Relaxed structures from a DFT study of a Si vacancy near the interface of nitrided SiO2 on Si0.75Ge0.25(110) strained to Si

They can include metastable forms and reference structures, such as a clean host or a free molecule. Learned potentials proposed many of the starting structures, and made any amorphous part.

A periodic cell (Ge24H4N8O68Si130, charge -1, net moment 1 μB), relaxed in r2SCAN:
234
Lattice="10.8886 0 0 0 11.5491 0 -0.7137 -0.4219 31.6983" pbc="T T T"
Si 1.339 7.805 0.531
Si 2.517 5.673 0.689
Si 7.749 1.808 0.887
Si 7.951 5.545 0.935
Si 6.678 7.529 0.911
Si 2.801 9.578 0.897
Si 6.533 11.376 0.938
Si 7.953 9.491 1.027
Si 1.228 11.386 1.006
Si 2.332 1.92 1.1
Si 1.06 3.891 1.116
Si 6.5 3.733 1.163
Ge 10.778 7.649 2.622
Si 9.299 1.828 2.745
Si 9.303 5.734 2.84
Si 3.765 5.764 2.751
Ge 5.292 7.58 2.869
Si 3.938 9.547 2.914
Si 9.333 9.558 2.904
Si 5.216 11.473 2.893
Si 10.701 11.464 2.904
Si 3.772 1.789 2.96
Ge 5.09 3.788 3.024
Si 10.587 3.799 2.969
Si 7.939 1.87 4.721
Si 2.485 5.726 4.734
Si 1.112 7.611 4.73
Si 6.584 -0.039 4.809
Si 1.128 3.81 4.831
Si 7.973 5.724 4.802
Ge 2.488 9.548 4.823
Ge 2.456 1.836 4.917
Si 6.6 3.804 4.877
Si 6.596 7.602 4.856
Ge 7.963 9.55 4.856
Si 1.06 11.473 4.882
Si 3.829 5.725 6.695
Si 9.305 5.735 6.741
Si 5.221 7.617 6.744
Si 10.678 7.634 6.71
Si 10.611 -0.079 6.801
Ge 9.241 1.898 6.763
Si 5.239 3.842 6.798
Ge 10.733 3.835 6.834
Si 9.312 9.538 6.822
Si 3.889 9.551 6.774
Si 5.268 11.455 6.776
Ge 3.902 1.864 6.866
Si 1.187 7.594 8.622
Ge 1.139 -0.064 8.718
Si 6.612 -0.083 8.719
Ge 7.914 5.713 8.695
Si 6.525 7.653 8.71
Si 2.509 9.527 8.684
Si 7.954 9.526 8.74
Si 2.504 1.887 8.8
Si 7.843 1.908 8.755
Si 1.267 3.868 8.776
Si 6.421 3.856 8.821
Ge 2.785 5.798 8.875
Si 5.075 7.47 10.543
Si 9.301 1.829 10.616
Si -0.154 3.7 10.639
Si -0.125 7.607 10.59
Si 3.852 9.463 10.614
Ge 5.223 -0.122 10.678
Si 10.647 -0.117 10.668
Si 3.821 1.833 10.734
Ge 9.371 5.665 10.654
Si 9.338 9.492 10.654
Ge 4.941 3.948 10.83
Ge 2.814 5.445 12.291
Si 7.921 1.796 12.522
Si 1.299 7.462 12.464
Si 6.469 7.553 12.483
Si 6.596 -0.118 12.647
Si 1.197 3.662 12.562
Si 6.548 3.702 12.596
Ge 7.919 5.659 12.619
Si 2.544 9.449 12.56
Ge 7.94 9.449 12.604
Si 1.158 11.353 12.567
Si 2.502 1.707 12.666
Si -0.21 3.72 14.439
Si -0.112 7.507 14.432
Ge 9.29 1.783 14.479
Si 5.26 3.628 14.532
Ge 3.944 5.6 14.467
Si 9.358 5.643 14.533
Si 5.267 7.593 14.493
Si 3.912 9.511 14.498
Ge -0.19 11.348 14.523
Si 5.302 -0.158 14.633
Si 3.877 1.726 14.613
Si 9.355 9.404 14.555
Si 1.119 3.692 16.337
Si 6.579 3.648 16.419
Si 2.516 5.557 16.351
Ge 1.291 7.577 16.377
Si 6.672 7.625 16.389
Si 2.596 9.557 16.436
Si 1.109 -0.172 16.535
Ge 7.964 1.743 16.527
Si 2.433 1.774 16.502
Ge 7.936 5.615 16.481
Si 8.117 9.451 16.588
Si 6.624 11.3 16.645
Si 3.936 5.613 18.167
Si 5.234 7.538 18.193
Si 5.239 3.696 18.301
Si -0.142 3.751 18.283
Si 9.449 5.678 18.302
Si 3.77 1.756 18.428
Si 9.372 1.837 18.442
Si 0.008 7.48 18.351
Si 3.814 9.358 18.443
Si -0.225 -0.105 18.521
Si 5.11 -0.137 18.538
Si 9.497 9.352 18.579
O 0.974 3.969 19.502
O 6.352 3.991 19.524
O 3.215 5.827 19.64
O 2.759 8.895 19.648
H 8.513 1.9 19.66
O 5.978 7.427 19.663
O 0.757 0.183 19.817
O 9.073 5.912 19.922
N 0.666 7.078 19.973
O 8.637 9.018 19.961
O 5.655 0.382 20.07
N 3.186 1.396 20.099
Si 1.864 8.06 20.738
Si 1.686 1.026 20.827
Si 10.299 6.324 20.943
Si 4.643 1.268 21.033
Si 1.066 3.896 21.123
Si 6.016 4.027 21.115
Si 3.457 5.67 21.234
Si 5.932 7.121 21.243
O 4.983 2.821 21.338
O 0.909 2.32 21.465
N 5.202 5.535 21.534
Si 8.558 8.447 21.483
O 1.121 9.227 21.602
O 2.527 4.406 21.654
O 7.436 7.311 21.734
N -0.206 4.865 21.804
O 7.356 3.569 21.924
N 2.834 7.151 21.901
O 9.85 7.556 21.912
O 2.029 0.107 22.102
O 5.154 8.29 22.068
O 8.313 9.753 22.385
O 4.695 0.63 22.513
O 8.255 0.902 22.531
Si 1.731 10.215 22.721
Si 7.825 2.423 22.998
Si 3.824 8.119 22.976
O 3.103 9.537 23.254
Si 8.061 11.02 23.332
Si 10.027 4.499 23.369
O 9.201 3.091 23.574
Si 5.529 0.75 23.895
O 6.497 2.099 23.939
O 8.996 5.65 23.852
O 0.697 10.425 23.913
O 6.556 11.037 23.948
O 0.49 4.482 24.277
O 4.254 7.571 24.445
O 9.078 10.862 24.569
O 6.765 6.848 24.728
O 4.431 0.68 25.095
Si -0.317 10.634 25.121
Si 8.18 6.169 25.156
Si 5.348 6.993 25.497
Si 0.934 5.202 25.647
O 0.808 6.839 25.611
O 4.831 5.54 25.925
O 9.066 7.322 25.86
O 0.054 0.424 25.959
O 2.401 4.653 26.061
H 7.905 5.054 26.07
O -0.188 9.325 26.073
Si -0.354 7.74 26.361
Si 4.142 -0.054 26.512
O 4.962 10.124 26.516
O -0.235 4.781 26.691
Si 3.835 4.705 26.85
O 5.568 7.758 26.923
O 2.61 11.091 26.915
O 4.645 3.312 27.064
Si -0.434 0.822 27.45
O 8.967 0.182 27.597
O 4.734 0.834 27.715
O -0.446 2.404 27.697
Si 5.623 9.198 27.652
O 7.144 9.708 27.868
O -0.271 7.472 27.955
Si -0.183 3.952 28.062
Si 4.84 2.312 28.329
O 3.579 5.348 28.319
Si 1.9 10.757 28.353
O 0.615 0.168 28.505
O 1.494 9.212 28.604
Si 8.207 10.69 28.577
O 1.276 4.179 28.694
O 9.618 4.563 29.089
O 4.808 9.242 29.081
O 6.194 2.302 29.211
Si 0.695 7.906 29.176
O 9.354 9.761 29.231
O 3.627 2.712 29.3
Si 2.318 5.239 29.346
O 1.76 6.737 29.455
O 2.968 11.079 29.541
O 7.449 0.019 29.699
O 8.598 2.419 29.987
Si 7.261 1.551 30.21
Si 4 10.039 30.267
Si 9.133 3.865 30.466
H 2.683 1 30.748
N -0.102 8.063 30.706
Si 9.676 9.379 30.768
Si 3.42 3.121 30.854
N 2.639 4.67 30.928
O 8.078 4.83 31.219
O 4.977 10.925 31.195
O 3.115 9.104 31.261
N 2.604 1.758 31.419
O -0.51 3.527 31.41
H 5.08 7.149 31.407
O 8.278 8.977 31.447
O 4.867 3.369 31.506
O -0.57 10.7 31.467

A periodic cell (Ge24H4N8O68Si130, charge -2, net moment 2 μB), relaxed in r2SCAN:
234
Lattice="10.8886 0 0 0 11.5491 0 -0.7137 -0.4219 31.6983" pbc="T T T"
Si 1.337 7.773 0.537
Si 2.521 5.644 0.689
Si 7.752 1.776 0.881
Si 7.959 5.512 0.942
Si 6.688 7.494 0.92
Si 2.806 9.541 0.898
Si 6.538 11.343 0.942
Si 7.959 9.458 1.036
Si 1.238 11.353 1.007
Si 2.343 1.888 1.101
Si 1.067 3.857 1.113
Si 6.502 3.702 1.154
Ge 10.788 7.611 2.634
Si 9.309 1.785 2.736
Si 3.768 5.727 2.745
Si 9.31 5.697 2.844
Ge 5.304 7.536 2.879
Si 3.95 9.501 2.911
Si 9.339 9.517 2.912
Si 5.221 11.431 2.893
Si 10.713 11.42 2.905
Si 3.78 1.748 2.96
Ge 5.095 3.749 3.012
Si 10.594 3.758 2.964
Si 7.946 1.817 4.706
Si 2.503 5.678 4.732
Si 1.13 7.566 4.744
Si 1.138 3.768 4.824
Si 7.982 5.685 4.806
Ge 2.511 9.499 4.827
Si 6.587 11.464 4.809
Ge 2.463 1.791 4.917
Si 6.615 3.759 4.857
Si 6.597 7.557 4.878
Ge 7.969 9.504 4.868
Si 1.082 11.416 4.88
Ge 9.278 1.82 6.725
Si 3.825 5.663 6.703
Si 9.327 5.699 6.736
Si 10.702 7.593 6.732
Si 5.267 3.797 6.776
Ge 10.73 3.78 6.818
Si 5.216 7.559 6.771
Si 3.901 9.504 6.79
Si 9.315 9.483 6.839
Si 5.274 11.414 6.781
Si 10.639 11.403 6.798
Ge 3.915 1.828 6.864
Ge 1.162 -0.105 8.726
Si 7.909 1.833 8.713
Si 6.53 3.756 8.746
Ge 7.941 5.674 8.686
Si 1.214 7.527 8.652
Si 2.521 9.473 8.703
Si 6.618 11.423 8.722
Si 2.511 1.86 8.796
Si 1.253 3.828 8.752
Si 6.506 7.58 8.756
Si 7.934 9.472 8.756
Ge 2.807 5.698 8.902
Si 9.322 1.827 10.615
Si -0.137 3.706 10.642
Si 5.088 7.413 10.649
Si -0.125 7.619 10.612
Si 3.852 9.421 10.647
Si -0.232 -0.117 10.672
Ge 5.206 -0.136 10.676
Si 3.862 1.863 10.71
Ge 5.073 3.949 10.669
Ge 9.384 5.669 10.656
Si 9.338 9.491 10.658
Ge 2.793 5.679 12.23
Si 7.927 1.819 12.518
Si 6.553 3.717 12.549
Si 1.241 3.792 12.548
Si 6.502 7.575 12.541
Si 1.181 -0.119 12.566
Si 6.594 -0.094 12.641
Si 2.518 1.808 12.639
Ge 7.93 5.665 12.626
Si 1.215 7.544 12.553
Si 2.518 9.498 12.582
Ge 7.947 9.482 12.62
Si -0.196 3.765 14.414
Ge 3.896 5.658 14.44
Ge -0.182 -0.149 14.523
Ge 9.3 1.83 14.473
Si 5.236 3.692 14.482
Si 9.354 5.674 14.546
Si -0.18 7.584 14.477
Si 5.258 7.623 14.525
Si 3.909 9.549 14.505
Si 5.292 -0.116 14.628
Si 3.876 1.777 14.597
Si 9.33 9.475 14.593
Si 1.111 3.734 16.329
Si 6.545 3.696 16.39
Si 2.51 5.599 16.352
Ge 1.276 7.617 16.384
Si 6.67 7.669 16.408
Si 2.586 9.595 16.441
Si 1.107 -0.13 16.538
Si 2.429 1.819 16.491
Ge 7.947 1.796 16.51
Ge 7.92 5.648 16.484
Si 8.09 9.515 16.612
Si 6.602 -0.193 16.65
Si 3.916 5.651 18.168
Si 5.222 7.57 18.2
Si 5.216 3.731 18.287
Si -0.15 3.782 18.274
Si 9.437 5.707 18.301
Si 3.752 1.792 18.425
Si 9.354 1.877 18.43
Si -0.008 7.514 18.351
Si 3.804 9.392 18.443
Si -0.239 -0.067 18.516
Si 5.09 -0.098 18.535
Si 9.482 9.391 18.583
O 0.966 3.986 19.503
O 6.329 4.016 19.52
H 8.503 1.94 19.654
O 3.204 5.859 19.651
O 5.952 7.462 19.681
O 2.756 8.923 19.659
O 0.73 0.22 19.827
O 9.06 5.938 19.926
N 0.654 7.103 19.976
O 8.627 9.05 19.973
O 5.637 0.413 20.075
N 3.165 1.429 20.105
Si 1.856 8.081 20.735
Si 1.668 1.053 20.832
Si 10.289 6.348 20.941
Si 4.622 1.296 21.031
Si 1.057 3.919 21.122
Si 5.999 4.049 21.108
Si 3.447 5.693 21.239
O 4.967 2.846 21.35
Si 5.919 7.144 21.254
O 0.897 2.347 21.482
N 5.192 5.557 21.543
Si 8.549 8.466 21.485
O 1.111 9.245 21.603
O 2.516 4.429 21.661
O 7.425 7.332 21.741
N -0.215 4.888 21.804
O 7.341 3.584 21.919
N 2.822 7.173 21.909
O 9.839 7.575 21.919
O 2.012 0.128 22.106
O 5.147 8.307 22.097
O 8.306 9.764 22.402
O 4.674 0.652 22.514
O 8.243 0.915 22.533
Si 1.718 10.233 22.719
Si 7.808 2.438 22.991
Si 3.806 8.135 22.985
O 3.086 9.555 23.266
Si 8.048 11.035 23.336
Si 10.015 4.51 23.36
O 9.184 3.104 23.568
Si 5.513 0.763 23.89
O 6.482 2.112 23.938
O 8.987 5.661 23.851
O 0.674 10.431 23.907
O 6.541 11.052 23.945
O 0.475 4.478 24.275
O 4.228 7.576 24.457
O 9.061 10.882 24.581
O 6.748 6.85 24.723
O 4.42 0.678 25.096
Si -0.332 10.634 25.12
Si 8.162 6.169 25.151
Si 5.33 6.987 25.492
Si 0.92 5.194 25.645
O 0.789 6.83 25.61
O 4.821 5.528 25.914
O 9.045 7.316 25.869
O 0.057 0.414 25.965
O 2.39 4.649 26.055
H 7.883 5.049 26.058
O -0.206 9.317 26.064
Si -0.371 7.733 26.361
Si 4.141 -0.068 26.509
O 4.97 10.116 26.508
O -0.244 4.766 26.692
Si 3.827 4.692 26.841
O 5.555 7.743 26.922
O 2.612 11.069 26.917
O 4.637 3.297 27.053
Si -0.432 0.805 27.456
O 8.971 0.159 27.6
Si 5.622 9.185 27.647
O 4.732 0.82 27.712
O -0.447 2.387 27.698
O 7.147 9.684 27.86
O -0.282 7.463 27.953
Si -0.184 3.934 28.062
Si 4.84 2.3 28.321
O 3.58 5.331 28.312
Si 1.901 10.736 28.355
O 0.62 0.152 28.509
O 1.489 9.193 28.598
Si 8.206 10.668 28.577
O 1.28 4.159 28.681
O 9.62 4.54 29.092
O 4.807 9.225 29.073
O 6.198 2.291 29.196
Si 0.69 7.886 29.175
O 9.35 9.741 29.235
O 3.625 2.695 29.291
Si 2.32 5.218 29.342
O 1.757 6.715 29.438
O 2.969 11.054 29.544
O 7.434 0 29.684
O 8.597 2.391 29.979
Si 7.254 1.531 30.205
Si 4 10.011 30.27
Si 9.14 3.831 30.468
H 2.696 0.976 30.747
N -0.103 8.036 30.705
Si 3.423 3.1 30.849
Si 9.678 9.354 30.771
N 2.64 4.647 30.919
O 8.09 4.796 31.224
O 4.979 10.892 31.197
O 3.114 9.069 31.252
N 2.609 1.736 31.413
O -0.495 3.484 31.397
H 5.087 7.114 31.418
O 8.281 8.954 31.449
O 4.876 3.345 31.488
O -0.559 10.674 31.462

A periodic cell (Ge24H4N8O68Si130, charge -4), relaxed in r2SCAN:
234
Lattice="10.8886 0 0 0 11.5491 0 -0.7137 -0.4219 31.6983" pbc="T T T"
Si 1.336 7.77 0.559
Si 2.526 5.646 0.713
Si 7.754 1.778 0.892
Si 6.701 7.492 0.937
Si 2.811 9.535 0.91
Si 7.972 5.511 0.958
Si 6.542 11.34 0.956
Si 1.247 11.353 1.024
Si 2.356 1.888 1.117
Si 1.073 3.853 1.127
Si 7.969 9.46 1.053
Si 6.506 3.709 1.166
Ge 10.795 7.606 2.66
Si 9.314 1.784 2.753
Si 3.766 5.728 2.776
Si 9.314 5.693 2.863
Ge 5.312 7.529 2.897
Si 3.956 9.493 2.918
Si 9.343 9.515 2.932
Si 5.222 11.428 2.901
Si 10.72 11.418 2.92
Si 3.788 1.75 2.974
Ge 5.104 3.752 3.028
Si 10.604 3.758 2.981
Si 7.943 1.809 4.72
Si 1.149 3.768 4.847
Si 2.524 5.675 4.788
Si 7.985 5.683 4.829
Si 1.143 7.56 4.774
Ge 2.524 9.494 4.842
Si 6.58 11.459 4.823
Ge 2.475 1.792 4.935
Si 6.615 3.756 4.885
Si 6.592 7.55 4.908
Ge 7.964 9.501 4.886
Si 1.1 11.413 4.89
Ge 9.287 1.796 6.73
Si 10.697 7.595 6.747
Si 5.282 3.793 6.822
Ge 10.722 3.765 6.831
Si 3.829 5.657 6.792
Si 9.328 5.694 6.758
Si 5.228 7.553 6.82
Si 3.904 9.493 6.815
Si 5.269 11.409 6.801
Si 10.663 11.394 6.805
Ge 3.918 1.831 6.892
Si 9.32 9.487 6.85
Ge 1.188 -0.113 8.741
Si 7.906 1.828 8.709
Ge 7.92 5.672 8.695
Si 1.207 7.522 8.669
Si 2.536 9.457 8.739
Si 6.613 11.419 8.743
Si 2.523 1.863 8.836
Si 6.535 3.732 8.801
Si 1.237 3.813 8.764
Si 6.504 7.596 8.819
Si 7.93 9.474 8.755
Ge 2.77 5.685 9.007
Si 9.313 1.81 10.617
Si -0.16 3.69 10.649
Si 5.018 7.254 10.642
Si -0.149 7.627 10.621
Si -0.228 -0.12 10.675
Ge 5.159 -0.142 10.678
Si 3.931 1.917 10.713
Ge 4.994 4.121 10.652
Ge 9.375 5.664 10.659
Si 3.927 9.352 10.652
Si 9.329 9.498 10.66
Ge 2.73 5.684 12.114
Si 7.916 1.822 12.521
Si 6.538 3.702 12.482
Si 6.487 7.594 12.472
Si 1.208 -0.124 12.555
Si 6.588 -0.097 12.624
Si 2.521 1.819 12.605
Si 1.216 3.791 12.553
Ge 7.899 5.666 12.616
Si 1.188 7.54 12.564
Si 2.523 9.479 12.551
Ge 7.937 9.48 12.625
Ge 3.878 5.658 14.347
Si 5.236 3.696 14.431
Si -0.218 3.752 14.407
Ge -0.17 -0.153 14.514
Ge 9.297 1.812 14.468
Si 9.342 5.672 14.526
Si -0.209 7.596 14.476
Si 5.257 7.616 14.472
Si 3.903 9.54 14.483
Si 5.278 -0.118 14.609
Si 3.873 1.783 14.57
Si 9.319 9.486 14.593
Si 1.112 3.741 16.31
Si 2.524 5.6 16.3
Si 6.529 3.695 16.357
Ge 1.273 7.612 16.366
Si 6.654 7.667 16.376
Si 2.587 9.591 16.428
Si 1.116 -0.129 16.531
Si 2.43 1.824 16.473
Ge 7.93 1.79 16.497
Ge 7.909 5.647 16.466
Si 6.581 -0.195 16.642
Si 8.07 9.518 16.605
Si 3.908 5.652 18.136
Si 5.218 7.57 18.175
Si 5.208 3.731 18.26
Si -0.152 3.785 18.25
Si 9.425 5.705 18.285
Si -0.015 7.511 18.329
Si 3.746 1.792 18.408
Si 9.351 1.878 18.409
Si 3.801 9.391 18.429
Si -0.239 -0.066 18.497
Si 5.081 -0.101 18.524
Si 9.476 9.393 18.561
O 0.954 3.985 19.5
O 6.32 4.01 19.508
O 3.201 5.86 19.633
H 8.53 1.943 19.656
O 5.952 7.455 19.664
O 2.756 8.926 19.663
O 0.712 0.22 19.834
O 9.057 5.93 19.924
N 0.647 7.102 19.969
O 8.632 9.055 19.971
O 5.628 0.407 20.078
N 3.155 1.436 20.105
Si 1.85 8.079 20.718
Si 1.659 1.055 20.823
Si 10.286 6.347 20.926
Si 4.613 1.296 21.019
Si 1.053 3.917 21.11
Si 5.992 4.047 21.09
Si 3.443 5.692 21.216
Si 5.916 7.141 21.232
O 4.97 2.842 21.359
O 0.895 2.349 21.489
N 5.187 5.555 21.534
Si 8.548 8.461 21.471
O 1.104 9.237 21.603
O 2.512 4.432 21.652
O 7.418 7.333 21.735
N -0.214 4.89 21.804
O 7.336 3.591 21.911
N 2.817 7.169 21.9
O 9.832 7.566 21.919
O 1.997 0.13 22.107
O 5.147 8.303 22.085
O 8.308 9.755 22.404
O 4.663 0.655 22.511
O 8.238 0.916 22.52
Si 1.716 10.229 22.707
Si 7.803 2.441 22.974
Si 3.803 8.132 22.965
Si 10.014 4.509 23.349
O 3.088 9.554 23.254
Si 8.048 11.035 23.321
O 9.178 3.103 23.56
Si 5.511 0.763 23.877
O 6.483 2.111 23.93
O 8.985 5.656 23.855
O 0.683 10.418 23.911
O 6.541 11.053 23.936
O 0.465 4.474 24.283
O 4.227 7.582 24.446
O 9.064 10.897 24.567
O 6.743 6.843 24.72
O 4.426 0.677 25.094
Si 8.156 6.162 25.149
Si -0.333 10.632 25.112
Si 5.324 6.992 25.483
Si 0.911 5.192 25.65
O 0.777 6.829 25.616
O 4.809 5.537 25.913
O 9.034 7.307 25.877
O 0.061 0.408 25.962
O 2.385 4.651 26.056
H 7.874 5.042 26.055
O -0.226 9.315 26.058
Si -0.382 7.732 26.367
Si 4.147 -0.064 26.509
O 4.989 10.127 26.514
O -0.247 4.764 26.702
Si 3.821 4.698 26.846
O 5.556 7.75 26.913
O 2.621 11.058 26.912
O 4.635 3.305 27.055
Si -0.426 0.798 27.455
O 8.979 0.151 27.598
O 4.723 0.833 27.71
O -0.442 2.381 27.692
Si 5.631 9.186 27.651
O 7.159 9.674 27.866
O -0.294 7.472 27.958
Si -0.179 3.927 28.071
Si 4.841 2.309 28.328
O 3.577 5.336 28.314
Si 1.911 10.729 28.356
O 0.632 0.15 28.502
O 1.488 9.187 28.589
Si 8.212 10.668 28.585
O 1.289 4.149 28.678
O 9.627 4.531 29.101
O 4.812 9.219 29.071
O 6.204 2.296 29.188
Si 0.683 7.887 29.184
O 9.359 9.749 29.244
O 3.63 2.704 29.298
Si 2.318 5.214 29.352
O 1.745 6.708 29.421
O 2.982 11.046 29.537
O 7.428 0.008 29.673
O 8.599 2.388 29.976
Si 7.251 1.535 30.219
Si 4.006 10.001 30.279
Si 9.148 3.821 30.484
N -0.102 8.037 30.708
H 2.714 0.979 30.758
Si 9.686 9.36 30.786
Si 3.429 3.106 30.863
N 2.641 4.651 30.924
O 8.1 4.79 31.23
O 3.107 9.059 31.242
O 4.988 10.879 31.198
N 2.614 1.742 31.418
O -0.48 3.467 31.397
H 5.112 7.114 31.425
O 8.282 8.968 31.45
O 4.887 3.354 31.487
O -0.542 10.679 31.462

A periodic cell (Ge24H4N8O68Si130, charge -3, net moment 1 μB), relaxed in r2SCAN:
234
Lattice="10.8886 0 0 0 11.5491 0 -0.7137 -0.4219 31.6983" pbc="T T T"
Si 1.298 7.742 0.554
Si 2.477 5.61 0.695
Si 7.701 1.731 0.883
Si 6.651 7.449 0.948
Si 2.779 9.499 0.908
Si 7.918 5.467 0.956
Si 1.207 11.31 1.04
Si 6.496 11.296 0.964
Si 2.309 1.849 1.119
Si 1.026 3.815 1.12
Si 7.917 9.416 1.08
Si 6.451 3.659 1.165
Ge 10.738 7.572 2.648
Si 9.258 1.722 2.729
Si 3.729 5.678 2.731
Si 9.267 5.651 2.854
Ge 5.278 7.473 2.925
Si 3.924 9.436 2.918
Si 5.182 11.377 2.92
Si 10.666 11.357 2.934
Si 3.724 1.685 2.99
Ge 5.046 3.689 3.03
Si 10.527 3.694 2.952
Si 9.279 9.461 2.973
Si 7.922 1.762 4.712
Si 2.389 5.596 4.654
Si 1.062 3.689 4.805
Si 7.949 5.639 4.821
Si 1.064 7.525 4.766
Ge 2.493 9.427 4.836
Si 6.561 11.411 4.832
Ge 2.387 1.709 4.949
Si 6.59 3.708 4.86
Ge 7.906 9.431 4.95
Si 1.021 11.302 4.92
Si 6.533 7.48 4.963
Si 3.755 5.586 6.549
Ge 9.328 1.746 6.684
Si 5.264 3.746 6.79
Ge 10.697 3.768 6.827
Si 9.253 5.668 6.779
Si 10.619 7.572 6.769
Si 3.917 9.425 6.787
Si 5.264 11.361 6.805
Ge 3.908 1.784 6.851
Si 5.148 7.424 6.858
Si 10.579 11.279 6.86
Si 9.127 9.38 7.018
Si 1.182 7.606 8.65
Ge 1.188 -0.083 8.732
Si 8.007 1.71 8.66
Si 6.666 3.574 8.691
Si 1.256 3.84 8.746
Ge 7.802 5.662 8.695
Ge 2.735 5.767 8.731
Si 2.561 9.51 8.7
Si 2.534 1.892 8.794
Si 6.608 11.421 8.752
Si 5.399 6.317 9.036
Si 7.703 9.387 9.068
Si 5.877 8.179 10.317
Si 9.373 1.846 10.598
Si -0.135 3.752 10.633
Ge 5.263 4.093 10.559
Ge 9.375 5.711 10.594
Si -0.134 7.67 10.621
Si 3.989 9.593 10.587
Si -0.167 -0.071 10.692
Ge 5.207 0.104 10.688
Si 3.899 2.091 10.703
Si 9.377 9.57 10.719
Ge 2.764 5.719 12.114
Si 1.292 -0.074 12.543
Si 7.992 1.894 12.51
Si 6.63 3.785 12.509
Si 1.238 3.86 12.54
Si 1.255 7.592 12.53
Si 6.667 7.719 12.504
Si 2.62 9.524 12.531
Si 6.64 0.001 12.639
Si 2.558 1.906 12.626
Ge 7.997 5.739 12.605
Ge 8.062 9.62 12.715
Ge 3.932 5.727 14.32
Si -0.161 3.841 14.416
Si 5.29 3.769 14.429
Si 5.307 7.692 14.431
Ge -0.067 -0.069 14.521
Ge 9.376 1.884 14.453
Si 9.405 5.755 14.535
Si -0.12 7.665 14.47
Si 3.969 9.617 14.477
Si 5.336 -0.037 14.618
Si 3.927 1.859 14.576
Si 9.431 9.577 14.651
Si 1.176 3.812 16.309
Si 2.594 5.668 16.286
Si 6.589 3.76 16.352
Ge 1.338 7.672 16.373
Si 6.703 7.73 16.352
Si 2.648 9.651 16.42
Si 1.191 -0.059 16.541
Si 2.492 1.896 16.48
Ge 7.998 1.856 16.478
Ge 7.961 5.717 16.463
Si 6.644 -0.125 16.642
Si 8.126 9.578 16.617
Si 3.975 5.699 18.128
Si -0.098 3.844 18.244
Si 5.27 7.625 18.167
Si 5.27 3.776 18.263
Si 9.477 5.762 18.279
Si 0.038 7.563 18.329
Si 3.797 1.845 18.419
Si 9.409 1.935 18.395
Si 3.853 9.443 18.425
Si -0.188 -0.015 18.497
Si 5.135 -0.045 18.527
Si 9.525 9.441 18.568
O 0.999 4.035 19.494
O 6.378 4.046 19.508
H 8.575 2.006 19.632
O 3.241 5.899 19.608
O 2.794 8.977 19.64
O 6.001 7.514 19.654
O 0.752 0.265 19.835
O 9.104 5.984 19.91
N 0.691 7.151 19.962
O 8.681 9.094 19.967
O 5.673 0.454 20.079
N 3.196 1.468 20.101
Si 1.893 8.132 20.709
Si 1.7 1.096 20.83
Si 10.328 6.392 20.926
Si 4.652 1.336 21.025
Si 1.09 3.964 21.108
Si 6.029 4.086 21.09
Si 3.481 5.738 21.197
Si 5.957 7.182 21.224
O 4.996 2.887 21.344
O 0.936 2.394 21.481
N 5.223 5.598 21.51
Si 8.585 8.496 21.468
O 2.55 4.481 21.638
O 1.148 9.289 21.59
O 7.463 7.357 21.718
N -0.184 4.928 21.794
O 7.358 3.62 21.921
N 2.86 7.217 21.874
O 9.875 7.611 21.915
O 2.028 0.174 22.115
O 5.191 8.338 22.084
O 8.312 9.787 22.388
O 4.693 0.694 22.512
O 8.247 0.941 22.519
Si 1.752 10.268 22.713
Si 7.82 2.463 22.983
Si 3.841 8.166 22.959
O 3.129 9.591 23.245
Si 10.029 4.533 23.338
Si 8.061 11.059 23.319
O 9.203 3.123 23.549
O 8.991 5.677 23.83
Si 5.527 0.784 23.891
O 6.5 2.134 23.942
O 0.719 10.437 23.918
O 6.558 11.075 23.942
O 0.476 4.492 24.271
O 4.236 7.586 24.431
O 9.087 10.902 24.551
O 6.733 6.821 24.713
O 4.43 0.675 25.095
Si 8.157 6.158 25.134
Si -0.317 10.633 25.109
Si 5.315 6.977 25.478
O 0.772 6.819 25.635
Si 0.899 5.183 25.658
O 4.779 5.528 25.906
O 9.025 7.308 25.864
O 0.057 0.405 25.972
H 7.89 5.024 26.026
O -0.221 9.307 26.044
O 2.365 4.63 26.068
Si -0.394 7.729 26.366
Si 4.133 -0.076 26.505
O 4.968 10.111 26.511
O -0.275 4.742 26.689
Si 3.803 4.687 26.851
O 5.54 7.731 26.907
O 2.605 11.047 26.91
O 4.622 3.298 27.065
Si -0.446 0.781 27.463
O 8.965 0.118 27.601
Si 5.607 9.166 27.647
O 4.708 0.819 27.708
O -0.479 2.363 27.699
O 7.136 9.65 27.86
O -0.327 7.47 27.959
Si -0.217 3.912 28.064
Si 4.81 2.293 28.332
O 3.551 5.321 28.321
Si 1.891 10.714 28.353
O 0.614 0.136 28.509
O 1.462 9.173 28.593
Si 8.182 10.644 28.585
O 1.25 4.138 28.67
O 9.584 4.509 29.096
O 4.785 9.192 29.068
O 6.164 2.284 29.207
Si 0.653 7.874 29.185
O 3.584 2.671 29.293
Si 2.283 5.196 29.345
O 9.312 9.723 29.269
O 1.711 6.691 29.425
O 2.962 11.024 29.536
O 7.383 -0.016 29.661
O 8.565 2.355 29.979
Si 7.214 1.507 30.215
Si 3.973 9.966 30.274
Si 9.11 3.793 30.476
N -0.137 8.013 30.713
H 2.672 0.939 30.763
Si 9.645 9.33 30.805
Si 3.377 3.071 30.856
N 2.593 4.618 30.916
O 8.056 4.747 31.236
O 3.066 9.027 31.236
O 4.949 10.834 31.209
N 2.567 1.704 31.421
O -0.514 3.441 31.385
O 4.83 3.32 31.491
H 5.042 7.08 31.451
O 8.258 8.93 31.5
O -0.581 10.649 31.48
